## the reaction W((CH3)3CN)* + O* → W(CH3C(CH2)(CH3)N)* + OH* on W(110)
harmonic transition-state theory on RPBE//rev-vdW-DF2 results
remark: the barrier may be far too high, as the path may not begin at the reactant's lowest pose
log10 of the backward rate constant in s⁻¹ (300 °C, per site at unit coverages): 3.5

## the reaction SiF* + H* → HF* + Si* on Si-terminated tetragonal MoSi2(112)
harmonic transition-state theory on RPBE//rev-vdW-DF2 results
log10 of the backward rate constant in s⁻¹ (300 °C, per site at unit coverages): 5.4

## the reaction BH2I* → BH2* + I* on Mo(111)
harmonic transition-state theory on rev-vdW-DF2 results
remark: this method missed its lab check on barriers; no saddle was found on the path; a reactant or product has no intact minimum
log10 of the backward rate constant in s⁻¹ (300 °C, per site at unit coverages): -19.6

## reaction HCl* + O* → OH* + Cl* on Al-terminated θ-CuAl2(001) precovered with 13.7 O per nm², simulation cell of 1.46 nm² in the surface plane
harmonic transition-state theory on rev-vdW-DF2 results
remark: this method missed its lab check on clean surfaces' barriers; the surface itself rearranges; the layer rearranges into a lower form than its reference; the layer has a lower arrangement that the search missed; the layer rearranges into a higher form than its reference, and a lower one may exist; may include a further rebuilding of the surface; the path may rise further; only an estimate, as no saddle converged; may be too fast, as any rise to the separated fragments isn't counted
log10 of the backward rate constant in s⁻¹ (300 °C, per site at unit coverages): -8.5

## the reaction OOH* → O2* + H* on Rh(111)
harmonic transition-state theory on RPBE//rev-vdW-DF2 results
remark: the barrier may be far too high, as the path may not begin at the reactant's lowest pose; only an estimate, as no saddle converged
log10 of the backward rate constant in s⁻¹ (300 °C, per site at unit coverages): 6.2

## elementary step SiH4(ad) → SiH3(ad) + H(ad) on acac-modified Ru(0001) (ligand density 2.5 nm⁻²), 1.59 nm² cell, acac: acetylacetonate
harmonic transition-state theory on r²SCAN+rVV10//rev-vdW-DF2 results
remark: the same calculation in rev-vdW-DF2 missed its lab check on clean surfaces' barriers; may be too fast, as any rise to the separated fragments isn't counted
log10 of the backward rate constant in s⁻¹ (300 °C, per site at unit coverages): 9.4

## CH3CH(CH3)CH3* formation via Ta(CH3CH(CH2)CH3)(CH3)3Cl* + H* → Ta(CH3)3Cl* + CH3CH(CH3)CH3* on the Al3Ta(110) surface terminated by aluminum
harmonic transition-state theory on optB88-vdW//rev-vdW-DF2 results
remark: the same calculation in rev-vdW-DF2 missed its lab check on barriers
log10 of the backward rate constant in s⁻¹ (300 °C, per site at unit coverages): -9.5

## scission of Si2H6* into SiH3SiH2* and H* on the (011) face of PtSi terminated by Si (axes b < a < c)
harmonic transition-state theory on RPBE//rev-vdW-DF2 results
log10 of the backward rate constant in s⁻¹ (300 °C, per site at unit coverages): -0.7
log10 of the reaction probability per collision from the gas (300 °C): -7.2

## reaction Ti(N(CH3)2)4* → Ti(CH3NCH2)(N(CH3)2)3* + H* on Si-terminated TiSi(210) (axes b < c < a)
harmonic transition-state theory on RPBE//rev-vdW-DF2 results
log10 of the backward rate constant in s⁻¹ (300 °C, per site at unit coverages): 13.1
log10 of the reaction probability per collision from the gas (300 °C): -22.0

## reaction AlH(acac)* → Al(acac)* + H* on Al/Co-terminated CoAl(110), acac: acetylacetonate
harmonic transition-state theory on optB88-vdW//rev-vdW-DF2 results
remark: the same calculation in rev-vdW-DF2 missed its lab check on barriers
log10 of the backward rate constant in s⁻¹ (300 °C, per site at unit coverages): 12.3

## the reaction TiCpCl2* → TiCl2* + (Cp)* on Si-terminated C54-TiSi2(111)
harmonic transition-state theory on rev-vdW-DF2 results
remark: this method missed its lab check on barriers; the surface itself rearranges; the saddle is mainly another motion than the bond's breaking
log10 of the backward rate constant in s⁻¹ (300 °C, per site at unit coverages): 8.1

## the reaction SiH3I* → SiH3* + I* on Si-terminated TaSi2(10-12)
harmonic transition-state theory on rev-vdW-DF2 results
remark: this method missed its lab check on barriers; the surface itself rearranges; it probably has a faster way to split; the saddle is mainly another motion than the bond's breaking
log10 of the backward rate constant in s⁻¹ (300 °C, per site at unit coverages): -0.4

## reaction AlH2(Me-amd)* → AlH(Me-amd)* + H* on Al/Rh-terminated RhAl(110), Me-amd: N,N'-dimethylacetamidinate
harmonic transition-state theory on rev-vdW-DF2 results
remark: this method missed its lab check on barriers
log10 of the backward rate constant in s⁻¹ (300 °C, per site at unit coverages): 12.5
log10 of the reaction probability per collision from the gas (300 °C): 0.0

## reaction Ru(chd)(CO)3* → Ru(chd)(CO)2* + CO* on Ru/Si-terminated CsCl-type RuSi(110), chd: 1,3-cyclohexadiene
harmonic transition-state theory on RPBE//rev-vdW-DF2 results
remark: DFT didn't follow the whole path; the saddle is mainly another motion than the bond's breaking
log10 of the backward rate constant in s⁻¹ (300 °C, per site at unit coverages): -3.7
log10 of the reaction probability per collision from the gas (300 °C): -14.2

## splitting of surface-bound MoO2(NH2)Br into surface-bound MoO2(NH)Br and one hydrogen adatom on the (001) face of beta-Mo2N terminated by molybdenum and nitrogen
harmonic transition-state theory on RPBE//rev-vdW-DF2 results
remark: the program warned about an electronic state
log10 of the backward rate constant in s⁻¹ (300 °C, per site at unit coverages): 3.6

## O2(ads) → 2 O(ads) on acac-covered Ir(111) (1.9 ligands nm⁻²), 1.61 nm² cell, acac: acetylacetonate
harmonic transition-state theory on optB88-vdW//rev-vdW-DF2 results
remark: the same calculation in rev-vdW-DF2 missed its lab check on clean surfaces' barriers; the barrier may be too high, as the path starts above the reactants' lowest state
log10 of the backward rate constant in s⁻¹ (300 °C, per site at unit coverages): -7.6

## BC_ad → B_ad + Cad on Al3Ti(110) (Al termination)
harmonic transition-state theory on optB88-vdW//rev-vdW-DF2 results
remark: the same calculation in rev-vdW-DF2 missed its lab check on barriers; the surface itself rearranges; the saddle has no imaginary mode on a rigid slab
log10 of the backward rate constant in s⁻¹ (300 °C, per site at unit coverages): 10.0

## NH3* + O* → NH2* + OH* on TiN(100) (N/Ti termination)
harmonic transition-state theory on rev-vdW-DF2 results
remark: this method missed its lab check on barriers; no saddle was found on the path
log10 of the backward rate constant in s⁻¹ (300 °C, per site at unit coverages): 13.1

## Al(CH3)3Cl* + RuCl3* → Al(CH3)2Cl* + Ru(CH3)Cl3* on RuAl(100) (Al termination)
harmonic transition-state theory on optB88-vdW//rev-vdW-DF2 results
remark: the same calculation in rev-vdW-DF2 missed its lab check on barriers; close to its periodic image, so may depend on the cell's size; the barrier may be far too high, as the path may not begin at the reactant's lowest pose; only an estimate, as no saddle converged
log10 of the backward rate constant in s⁻¹ (300 °C, per site at unit coverages): -1.0

## breakdown of surface-bound CH2OH to adsorbed CH2 and OH fragments on (010)-oriented ScSi (Sc/Si surface termination, unit cell edges c < a < b)
harmonic transition-state theory on rev-vdW-DF2 results
remark: this method missed its lab check on barriers; the program warned about an electronic state
log10 of the backward rate constant in s⁻¹ (300 °C, per site at unit coverages): -3.2

## SiHI2(a) → SiI2(a) + H(a) on the Si-terminated (10-12) face of NbSi2
harmonic transition-state theory on RPBE//rev-vdW-DF2 results
remark: the surface itself rearranges
log10 of the backward rate constant in s⁻¹ (300 °C, per site at unit coverages): 8.6

## the reaction AlH(CH3)2Cl* + TiCl3* → Al(CH3)2Cl* + TiHCl3* on Al-terminated γ-TiAl(110)
harmonic transition-state theory on r²SCAN+rVV10//rev-vdW-DF2 results
remark: the same calculation in rev-vdW-DF2 missed its lab check on barriers; the barrier may be far too high, as the path may not begin at the reactant's lowest pose; the path may not begin at the reactant's pose; no saddle, as the path falls straight to the products; the slab's lower magnetic state isn't used
log10 of the backward rate constant in s⁻¹ (300 °C, per site at unit coverages): 3.9

## dissociation of adsorbed Al(Me-amd)I2 into adsorbed AlI2 and adsorbed Me-amd on the Al/Sc-terminated (111) surface of Al3Sc, Me-amd: N,N'-dimethylacetamidinate
harmonic transition-state theory on RPBE//rev-vdW-DF2 results
remark: DFT didn't follow the whole path
log10 of the backward rate constant in s⁻¹ (300 °C, per site at unit coverages): 7.0
log10 of the reaction probability per collision from the gas (300 °C): -15.7

## the reaction SiF3I* → SiF2I* + F* on Ni-terminated δ-Ni2Si(100) (axes b < a < c)
harmonic transition-state theory on rev-vdW-DF2 results
remark: this method missed its lab check on barriers; a bond is so stretched that an adsorbate may be little more than its pieces; DFT didn't follow the whole path
log10 of the backward rate constant in s⁻¹ (300 °C, per site at unit coverages): -1.6

## the reaction cyclo[CH(SiCl3)CHCHCHCH]* → cyclo[CH(SiCl2)CHCHCHCH]* + Cl* on Si-terminated CoSi2(111)
harmonic transition-state theory on RPBE//rev-vdW-DF2 results
log10 of the backward rate constant in s⁻¹ (300 °C, per site at unit coverages): 3.5
log10 of the reaction probability per collision from the gas (300 °C): -20.0

## *SiF2N(CH3)2 → *SiFN(CH3)2 + *F on t-WSi2(112) (tetragonal phase, Si-terminated)
harmonic transition-state theory on rev-vdW-DF2 results
remark: this method missed its lab check on barriers; a lower minimum than the products' lies just after the saddle
log10 of the backward rate constant in s⁻¹ (300 °C, per site at unit coverages): 9.5

## dissociation of adsorbed SiHCH3 into adsorbed SiCH3 and H on Ni(111)
harmonic transition-state theory on RPBE//rev-vdW-DF2 results
remark: a stray imaginary mode, so a lower structure may lie near; no saddle was found on the path
log10 of the backward rate constant in s⁻¹ (300 °C, per site at unit coverages): 10.1

## reaction tmeda* → CH3N(CH3)CH2CHN(CH3)CH3* + H* on Co(0001), tmeda: tetramethylethylenediamine
harmonic transition-state theory on RPBE//rev-vdW-DF2 results
log10 of the backward rate constant in s⁻¹ (300 °C, per site at unit coverages): 9.1
log10 of the reaction probability per collision from the gas (300 °C): -14.5